First-principles data

crystal  symmetry  case  functional  remark  effective defect formation energy in the stoichiometric compound at low temperature [eV]
RhSi  P2$_1$3  added Si atom, in a Rh site, the original Rh pushed off it  RPBE + dilute-defect thermodynamics  not checked against measurements; a host atom left its site as it relaxed; may not be converged with the cell's size  4.53
HfSi  Pnma  added Hf atom, in a Si site, the original Si pushed off it  r2SCAN + dilute-defect thermodynamics  not checked against measurements  8.15
Cu$_3$Al  Pmmn  added Al atom, on the Cu sublattice, displacing the host Cu, axes chosen with a < b  RPBE + dilute-defect thermodynamics  not checked against measurements; a host atom left its site as it relaxed; may not be converged with the cell's size; may depend on the cell's size  3.19
Al$_3$Hf  I4/mmm  added Hf atom, on the Al sublattice, displacing the host Al, D0_22 type  PBEsol + dilute-defect thermodynamics  not checked against measurements; may not be converged with the cell's size  2.20